First-principles data

crystal	case	method	remark	result
amorphous SiO₂ with 4.1 OH/nm²	reaction O-Si(nPr)Cl2* + H2O → O-Si(nPr)Cl(OH)* + HCl (co-reactant's ligand exchange; following O-H* + Si(nPr)Cl3 → O-Si(nPr)Cl2* + HCl; the grafted Si is bonded to one O of the surface), surface cell area 1.45 nm²	r²SCAN+rVV10	one patch of a glass that a learned potential made	transition-state interatomic distance of the H–Cl bond made in the reaction 2.32 Å; transition-state interatomic distance of the Si–O bond made in the reaction 1.97 Å; transition-state interatomic distance of the O–H bond broken in the reaction 0.97 Å; transition-state interatomic distance of the Si–Cl bond broken in the reaction 2.24 Å; minimum possible magnitude of the imaginary frequency at the saddle point 44 cm-1
zinc-blende ZnS(110), with one H2S for each top Zn, a third of them split into SH and H	reaction S-H* + MoO2Cl2 → S-MoO2Cl* + HCl (first ligand exchange), surface cell area 1.22 nm²	r²SCAN+rVV10	the reference surface relaxed to a lower form	transition-state interatomic distance of the H–Cl bond made in the reaction 1.58 Å; transition-state interatomic distance of the Mo–S bond made in the reaction 2.38 Å; transition-state interatomic distance of the S–H bond broken in the reaction 1.59 Å; transition-state interatomic distance of the Mo–Cl bond broken in the reaction 2.79 Å; minimum possible magnitude of the imaginary frequency at the saddle point 433 cm-1
w-CoO(0001) with a bridging OH density of 5.7 × 10¹⁴ cm⁻² (Co native oxide model)	reaction O-H* + HfCl4 → O-HfCl3* + HCl, 1.40 nm² surface unit cell	r²SCAN+rVV10	other bonds change too; the saddle covers only an earlier part of the step; the saddle covers only part of the step	dTS(H–Cl) of the bond formed in the reaction 1.80 Å; dTS(Hf–O) of the bond formed in the reaction 2.01 Å; O–H separation at the saddle point for the bond that breaks 1.03 Å; lower bound on the saddle-point imaginary frequency 74 cm-1
hydroxylated monoclinic ZrO2(-111), with 4.5 bridging OH per nm²	reaction O-HfCl3* + H2O → O-HfCl2(OH)* + HCl (co-reactant's ligand exchange; following O-H* + HfCl4 → O-HfCl3* + HCl; the grafted Hf is bonded to two O and one OH of the surface), 1.33 nm² cell	r²SCAN+rVV10	the saddle covers only part of the step	transition-state interatomic distance of the H–Cl bond made in the reaction 1.94 Å; transition-state interatomic distance of the Hf–O bond made in the reaction 2.23 Å; transition-state interatomic distance of the O–H bond broken in the reaction 1.01 Å; transition-state interatomic distance of the Hf–Cl bond broken in the reaction 3.46 Å; minimum possible magnitude of the imaginary frequency at the saddle point 76 cm-1